We ran DFT-r2SCAN on Sc5Bi4Se [I4/mmm] and found that its net magnetic moment is 0.0 μB/atom.
We ran DFT-r2SCAN on B2 TiAl [Pm-3m] and found that its net magnetic moment is 0.0 μB/atom.
We ran DFT-r2SCAN on CoGa5Lu [P4/mmm] and found that its net magnetic moment is 0.0 μB/atom.
We ran DFT-r2SCAN on Sr2CeNb2N6 [I4/mmm] and found that its net magnetic moment is 0.0 μB/atom.
We ran DFT-HSE06 on As2CoO6 [P-31m] and found that its net magnetic moment is 0.0 μB/atom.
When Sc3ZnGa2 [P-3m1] is calculated with DFT-r2SCAN, the net magnetic moment is 0.0 μB/atom.
We ran DFT-r2SCAN on CaF4Zn [Cmc2_1] and found that its net magnetic moment is 0.0 μB/atom.
When P2PtTh2 [P6_3/mmc] is calculated with DFT-r2SCAN, the net magnetic moment is 0.0 μB/atom.
When AlCu4Zn [C2/m] is calculated with DFT-r2SCAN, the net magnetic moment is 0.0 μB/atom.
When NaBa2Al2H11 [I4/mmm] is calculated with DFT-r2SCAN, the net magnetic moment is 0.0 μB/atom.
When ordered MgSe0.2S0.8 [I4/mmm] is calculated with r2SCAN+rVV10, the net magnetic moment is 0.0 μB/atom.
When natroxalate (sodium ethanedioate) is calculated with DFT-r2SCAN, the net magnetic moment is 0.0 μB/atom.
When Ta3GaSi [Cmmm] is calculated with DFT-r2SCAN, the net magnetic moment is 0.0 μB/atom.
When half-Heusler LiCaAs [F-43m] is calculated with DFT-r2SCAN, the net magnetic moment is 0.0 μB/atom.
We ran DFT-r2SCAN on Co8Fe [I4/mmm] and found that its net magnetic moment is 1.9 μB/atom.
When BeK2S2 [Ibam] is calculated with r2SCAN+rVV10, the net magnetic moment is 0.0 μB/atom.